DFT results

Task: estimate the PET-OMat-S (machine-learned potential) result for CuCoNi2 (#166).
Answer: elastic constant C44 67.19 GPa, Poisson's ratio (Hill average) 0.304, longitudinal speed of sound in a polycrystal 5.663 km/s, transverse speed of sound in a polycrystal 3.004 km/s and elastic Debye temperature 449.2 K